## Ge–O bond cleavage in GeH2(SiH3)-OH (a cluster model of SiGe) by HF2⁻ in aqueous solution, 3 extra explicit H2O, [etchant] = 1 M, associative pathway
LC-ωPBE-D3(BJ)/SMD//B3LYP-D4 results
remark: this method missed its lab check; no saddle was found, so a constrained structure stands in for it
Gibbs free energy change at 25 °C from the separated reactants to transition state 1 (Ge-F bond-forming step): 44.6 kJ/mol
Gibbs free energy of TS3 (Ge-O bond cleavage) relative to the separated reactants at 25 °C: 30.4 kJ/mol

## breaking of the germanium-germanium bond in Ge(GeH3)2F-GeH3 (a molecular model of germanium) by the HF2⁻ ion in water, 3 extra explicit H2O, [etchant] = 1 M, associative pathway
ωB97M-V/SMD//B3LYP-D4 results
remark: this method missed its lab check; no saddle was found, so a constrained structure stands in for it
Gibbs free energy change at 25 °C from the separated reactants to transition state 1 (Ge-F bond-forming step): 46.4 kJ/mol

## reaction in water of the NH2O⁻ anion with the silicon nitride model compound SiF3-N(SiH3)2 to break the Si–N bond, 3 extra explicit H2O, [etchant] = 1 M, associative pathway
r²SCAN-D4/SMD//B3LYP-D4 results
remark: this method missed its lab check; no saddle was found, so a constrained structure stands in for it; in ωB97M-V/SMD it lies below a neighboring minimum, so is no barrier from that side
Gibbs free energy change at 25 °C from the separated reactants to transition state 1 (Si-N bond-forming step): 31.4 kJ/mol

## oxidation of the Si–Ge bond in Si(OSiH3)2(GeH3)-GeH3 (a cluster model of SiGe beneath its native oxide) by HO2⁻ in aqueous solution, reactants plus 3 explicit H2O, etchant conc. 1 M, multistep oxidative route
LC-ωPBE-D3(BJ)/SMD//B3LYP-D4 results
remark: this method missed its lab check; no saddle was found, so a constrained structure stands in for it
Gibbs free energy change at 25 °C from the separated reactants to transition state 1 (Si-O bond-forming step): 36.3 kJ/mol

## Ge-Si bond oxidation in an aqueous medium with HO2⁻ as the oxidant (SiGe represented by a Ge(SiH3)3-SiH3 cluster), reactants plus 3 explicit H2O, etchant conc. 1 M, multistep oxidative route
ωB97M-V/C-PCM//B3LYP-D4 results
remark: this method missed its lab check; the vibrations don't confirm a saddle
Gibbs free energy change at 25 °C from the separated reactants to transition state 1 (Si-O bond-forming step): 32.2 kJ/mol

## aqueous Si-H hydrolysis of the SiGe model cluster Si(GeH3)2(OH)-H by H2O, extra explicit H2O: 3, medium: pure water, mechanism: associative
PBE0-D3(BJ)/SMD//B3LYP-D4 results
remark: this method missed its lab check; in ωB97M-V/SMD it lies below a neighboring minimum, so is no barrier from that side
G_rel of the 1st TS (Si–O formation with 2-fold H transfer, 25 °C, separated reactants as reference): 74.9 kJ/mol

## Si–C bond cleavage in the SiC or SiCO cluster model Si(OH)3-CH2SiH3 by F⁻ in aqueous solution, 3 extra explicit H2O, [etchant] = 1 M, associative pathway
ωB97M-V/SMD//B3LYP-D4 results
remark: this method missed its lab check; in ωB97M-V/SMD it lies below a neighboring minimum, so is no barrier from that side
Gibbs free energy change at 25 °C from the separated reactants to transition state 1 (Si-F bond-forming step): 42.9 kJ/mol

## acid hydrolysis of the Si-O bond in SiF3-OB(OH)2 (a borosilicate glass cluster model) with H3O⁺ in aqueous solution, 3 extra explicit H2O, [etchant] = 1 M, associative pathway
ωB97M-V/SMD//B3LYP-D4 results
remark: this method missed its lab check; no saddle was found, so a constrained structure stands in for it; probably too high, as the hydronium must stay beside the bond
Gibbs free energy change at 25 °C from the separated reactants to transition state 1 (Si-O bond-forming step): 44.8 kJ/mol

## the aqueous cleavage of the Si-Ge bond of SiH(GeH3)2-GeH3 (a cluster model of SiGe) by water, 3 further explicit waters, in pure water, associative path
LC-ωPBE-D3(BJ)/SMD//B3LYP-D4 results
remark: this method missed its lab check; in ωB97M-V/SMD it lies below a neighboring minimum, so is no barrier from that side
G_rel of the 1st TS (Si–O formation with 2-fold H transfer, 25 °C, separated reactants as reference): 124.1 kJ/mol
relative free energy of TS2 at 25 °C (Si-Ge cleavage, separated reactants taken as zero): 133.0 kJ/mol

## Si-Ge bond oxidation by H2O2(aq) (SiGe under native oxide, cluster model Si(OSiH3)2(GeH3)-GeH3), reactants plus 3 explicit H2O, etchant conc. 1 M, multistep oxidative route
r²SCAN-D4/SMD//B3LYP-D4 results
remark: this method missed its lab check; in ωB97M-V/SMD it lies below a neighboring minimum, so is no barrier from that side
activation free energy ΔG‡ from the isolated reactants to TS1 at 25 °C (H transfer with formation of the Si-O bond): 54.9 kJ/mol

## Hf–O bond cleavage in Hf(OH)3-OHf(OH)3 (a cluster model of HfO2) by HF2⁻ in aqueous solution, 1 further explicit water, etchant at 1 mol/L, a path on which the metal first binds the new group
ωB97M-V/C-PCM//B3LYP-D4 results
remark: this method missed its lab check; in ωB97M-V/SMD it lies below a neighboring minimum, so is no barrier from that side; includes the metal's uptake of water; the metal may hold too few waters; with so few waters the separated reactants lie too high, so the etchant seems too reactive; forms with a further bridge, which can be much lower, were left out
Gibbs free energy change at 25 °C from the separated reactants to transition state 1 (Hf-F bond-forming step): -32.5 kJ/mol

## aqueous oxidation of the Si-Si bond of Si(OSiH3)3-SiH3 (a cluster model of silicon under its native oxide) by peracetic acid, reactants plus 3 explicit H2O, etchant conc. 1 M, multistep oxidative route
PBE0-D3(BJ)/SMD//B3LYP-D4 results
remark: this method missed its lab check; in ωB97M-V/SMD it lies below a neighboring minimum, so is no barrier from that side
activation free energy ΔG‡ from the isolated reactants to TS1 at 25 °C (H transfer with formation of the Si-O bond): 73.7 kJ/mol

## Si-O bond-breaking step in wet etching of low-k SiCOH (modeled by the Si(CH3)3-OSiH3 cluster) by NH3 in water, 3 extra explicit H2O, [etchant] = 1 M, associative pathway
r²SCAN-D4/SMD//B3LYP-D4 results
remark: this method missed its lab check; in ωB97M-V/SMD it lies below a neighboring minimum, so is no barrier from that side
Gibbs free energy change at 25 °C from the separated reactants to transition state 1 (Si-N bond-forming step): 75.2 kJ/mol

## aqueous cleavage of the Si-Si bond of SiF-Si at a corner of a ten-atom cage cut from silicon and capped with H, as on a (111) face (a cluster model of silicon) by F⁻, 3 extra explicit H2O, [etchant] = 1 M, associative pathway
r²SCAN-D4/SMD//B3LYP-D4 results
remark: this method missed its lab check; in ωB97M-V/SMD it lies below a neighboring minimum, so is no barrier from that side
Gibbs free energy change at 25 °C from the separated reactants to transition state 1 (Si-F bond-forming step): 31.5 kJ/mol

## the aqueous cleavage of the Ge-Si bond of GeH2(OH)-SiH3 (a cluster model of SiGe) by F⁻, 3 further explicit waters, etchant at 1 mol/L, associative path
DLPNO-CCSD(T)/CBS//B3LYP-D4 plus ωB97M-V/SMD solvation results
remark: this method missed its lab check; no saddle was found, so a constrained structure stands in for it
Gibbs free energy change at 25 °C from the separated reactants to transition state 1 (Ge-F bond-forming step): 70.0 kJ/mol
relative free energy of TS2 at 25 °C (Ge-Si cleavage, separated reactants taken as zero): 144.9 kJ/mol

## aqueous oxidation of the Si-H bond of Si(AsH2)(SiH3)(OH)-H (a cluster model of silicon with arsenic) by H2O2, reactants plus 3 explicit H2O, etchant conc. 1 M, multistep oxidative route
ωB97M-V/C-PCM//B3LYP-D4 results
remark: this method missed its lab check; in ωB97M-V/SMD it lies below a neighboring minimum, so is no barrier from that side
activation free energy ΔG‡ from the isolated reactants to TS1 at 25 °C (H transfer with formation of the Si-O bond): 68.0 kJ/mol

## the aqueous cleavage of the Si-H bond of Si(GeH3)2F-H (a cluster model of SiGe) by HF2⁻, 3 further explicit waters, etchant at 1 mol/L, associative path
r²SCAN-D4/SMD//B3LYP-D4 results
remark: this method missed its lab check; no saddle was found, so a constrained structure stands in for it
activation free energy ΔG‡ from the isolated reactants to TS1 at 25 °C (H transfer with formation of the Si-F bond): 25.9 kJ/mol

## acid hydrolysis of the Si–F bond in SiH3-F by aqueous H3O⁺, 3 extra explicit H2O, [etchant] = 1 M, associative pathway
PBE0-D3(BJ)/SMD//B3LYP-D4 results
remark: this method missed its lab check; no saddle was found, so a constrained structure stands in for it; probably too high, as the hydronium must stay beside the bond
Gibbs free energy change at 25 °C from the separated reactants to transition state 1 (Si-O bond-forming step): 51.1 kJ/mol

## aqueous cleavage of the Si-C bond of Si(OH)3-CH2Cl (a cluster model of a low-k film, as made or after a plasma) by water, extra explicit H2O: 3, medium: pure water, mechanism: associative
r²SCAN-D4/SMD//B3LYP-D4 results
remark: this method missed its lab check; in ωB97M-V/SMD it lies below a neighboring minimum, so is no barrier from that side
Gibbs free energy change at 25 °C from the separated reactants to transition state 1 (Si-O bond-forming step): 53.7 kJ/mol

## the aqueous cleavage of the Ge-S bond of Ge(OH)3-SGeH3 (a cluster model of sulfur-passivated germanium) by HF with H3O⁺, 3 further explicit waters, etchant at 1 mol/L, its parts already together, associative path
PBE0-D3(BJ)/SMD//B3LYP-D4 results
remark: this method missed its lab check; in ωB97M-V/SMD it lies below a neighboring minimum, so is no barrier from that side
activation free energy ΔG‡ from the isolated reactants to TS1 at 25 °C (H transfer with formation of the Ge-F bond): 44.2 kJ/mol
Gibbs free energy of TS3 (Ge-S bond cleavage) relative to the separated reactants at 25 °C: 58.5 kJ/mol

## breaking of the Hf-O bond by H3PO4(aq) in hafnium silicate modeled as the cluster HfF3-OSi(OH)3, explicit solvation by 3 further H2O, 1 mol dm⁻³ etchant, mechanism in which the metal first coordinates the new ligand
PBE0-D3(BJ)/SMD//B3LYP-D4 results
remark: this method missed its lab check; no saddle was found, so a constrained structure stands in for it; includes the metal's uptake of water; the metal may hold too few waters; forms with a further bridge, which can be much lower, were left out
Gibbs free energy change at 25 °C from the separated reactants to transition state 1 (Hf-O bond-forming step): -29.6 kJ/mol
G(TS4) − G(separated reactants) for Hf-O cleavage at 25 °C: -36.6 kJ/mol

## wet-etch step in which HF in water breaks the Si-H bond of SiH3-H, 3 extra explicit H2O, [etchant] = 1 M, associative pathway
ωB97M-V/SMD//B3LYP-D4 results
remark: this method missed its lab check; in ωB97M-V/SMD it lies below a neighboring minimum, so is no barrier from that side
G_rel of the 1st TS (Si–F formation with 2-fold H transfer, 25 °C, separated reactants as reference): 82.3 kJ/mol
Gibbs free energy ΔG at 25 °C of the second transition state, in which the Si–H bond breaks and hydrogen is transferred, referenced to infinitely separated reactants: 76.0 kJ/mol

## Ge-H bond oxidation by H2O2 in water (SiGe cluster model GeH(SiH3)F-H), reactants plus 3 explicit H2O, etchant conc. 1 M, multistep oxidative route
PBE0-D3(BJ)/SMD//B3LYP-D4 results
remark: this method missed its lab check; in ωB97M-V/SMD it lies below a neighboring minimum, so is no barrier from that side
G_rel of the 1st TS (Ge–O formation with 2-fold H transfer, 25 °C, separated reactants as reference): 57.9 kJ/mol

## the aqueous cleavage of the Si-H bond of Si(GeH3)F2-H (a cluster model of SiGe) by F⁻, 3 further explicit waters, etchant at 1 mol/L, associative path
r²SCAN-D4/SMD//B3LYP-D4 results
remark: this method missed its lab check; no saddle was found, so a constrained structure stands in for it; in ωB97M-V/SMD it lies below a neighboring minimum, so is no barrier from that side
Gibbs free energy change at 25 °C from the separated reactants to transition state 1 (Si-F bond-forming step): 31.1 kJ/mol